Within r2SCAN on HSE06 geometries, the calcium-vacancy pair (CaAl–VAl) in α-aluminium oxide [R-3c, rhombohedral] (charge -3, spin 1/2, about C1 symmetry, nucleus: O with 3 Al at 1.79 to 1.91 Å, 2.2 Å from the atom with the most spin) (remark: in a test radical the isotropic part was over 25% off the all-electron value) is found to have an isotropic ¹⁷O hyperfine constant A_iso of -70.1 MHz and an anisotropic ¹⁷O hyperfine coupling constant b (A∥ = a + 2b) of -41.4 MHz.